Simulation summary

AsH3 adsorbed on hydroxylated bixbyite Y2O3(111), with 3.1 bridging OH per nm², coverage 0.52 per nm², intact; r2SCAN+rVV10; Bader charge on the adsorbate (net, positive for electron loss): -0.01 e; E$_{vac}$(after adsorption) − E$_{vac}$(before adsorption): -0.10 eV
HfO$_{2}$ (space group Pca2$_{1}$), aluminum–aluminum complex (AlHf–AlHf), charge -1, spin 1/2, about C1 symmetry, nucleus: Al with 5 O at 1.87 to 2.18 Å, part of the defect, 2.73 Å from the atom with the most spin; PBEsol on HSE06 geometries (remark: this charge is never the stable one; the electron may be partly the host's own; the isotropic part lacks core polarization); a$_{iso}$(²⁷Al): -4.17 MHz; b(²⁷Al) = (A$_{∥}$ − A$_{iso}$)/2: 0.50 MHz